L12 FeNi₃, +0.5% uniaxial deformation along [001]
functional: GGA-PBEsol
density ρ: 9.067 g cm⁻³
mean nearest-neighbour distance: 2.462 Å
shortest Fe–X distance (X in the first shell): 2.462 Å
distance from Fe to its farthest first-shell neighbor: 2.470 Å
mean transverse strain ε_trans: -0.176 %

CaF2-type cobalt disilicide, at 12 gigapascals
functional: GGA-PBEsol
density of states within about 0.2 eV of the Fermi energy: 0.317 states/eV per atom
avg. Fermi velocity vF: 7.895 10⁵ m/s
Drude plasma energy ħω_p averaged over directions: 6.699 eV
bulk resistivity × MFP, directional mean: 8.919 10⁻¹⁶ Ω m²
lab value: CoSi2 (Fm-3m) at ambient pressure: plasma energy 5.8 eV (optical)